DFT results

Pb8Cr7OsO32 [P1], element: Os by r²SCAN, with a core hole => average Os 4f7/2 core-electron binding energy (CEBE) in the core-hole approach 53.55 eV, maximum Os 4f7/2 BE difference between sites 0.00 eV
Dy3CdO2(BH4)2Br4F [P3] by r²SCAN+rVV10 => theoretical density 5.44 g cm⁻³, formation energy with respect to competing phases 68 meV atom⁻¹
Bi₇Ba₅O₁₈ [P1] by r2SCAN => total magnetic moment per atom 0.0 μB per atom
Zr₂N₂Te [P3̄m1] by HSE06 => calculated Eg 0.0 eV